| Formula | Symmetry | Case | Method | Remark | Result |
|---|---|---|---|---|---|
| SrPb2Ti3O9 | P4mm | vanadium atom occupying a titanium lattice site (site 1 of 3), 8.33% V doping | DFT-PBE | - | net spin moment of the cell 0.916 μB |
| HfTi3O8 | P-4m2 | neutral oxygen vacancy (VO) (site 3 of 4), 48-atom supercell, referenced to the pure elements | DFT-PBEsol | - | formation energy 5.92 eV |
| CoB | Pnma | (100)-oriented surface, 5.1 Å thick film | DFT-PBEsol | - | work function 4.43 eV |
| CrSiTe3 | R-3 | iron atom occupying a silicon lattice site (FeSi), 1 out of 6 | rev-vdW-DF2 | doubtful: the moment doesn't fit the electron count, so bands are partly filled on this k-mesh | net spin moment of the cell 20.87 μB; largest spin moment on one atom 3.145 μB |
| MoMnCo2P2 | Pmn2_1 | - | SevenNet-l3i5 (machine-learned potential) | - | shear modulus (Hill average) 58.12 GPa; Young's modulus (Hill average) 158.5 GPa; highest zone-centre vibration of the computed cell 398.6 cm⁻¹ |
| Ni4Al3In | Im-3m | Sn substituting for In, 1 in 4 | LDA (VWN) | - | density of states within about 0.4 eV of the Fermi level 0.443 states/eV per atom |
| Al4SbPAs2 | Pm | - | PBE+D3 | - | formation energy -0.42 eV per atom |
| NbAlMo | P3m1 | (11-20)-oriented surface, 4.5 Å thick film | r2SCAN+SOC | - | work function 4.41 eV |
| TiNbAlC | P-3m1 | neutral carbon interstitial (C_i), supercell of 32 atoms | DFT-PBEsol | - | density of states within about 0.4 eV of the Fermi level 0.387 states/eV per atom |
| B19 MoIr | Pmma | (001) surface, 9.7 Å film | DFT-PBE | - | surface energy 2.44 J/m² |
| FeCoSi2 | P2_1 | - | DFT-PBE | - | volume 11.0 Å³ per atom |
| Co2Al5 | C2/m | (001)-oriented surface, 11.9 Å thick film | DFT (LDA) | - | density of states within about 0.2 eV of the Fermi level 0.485 states/eV per atom |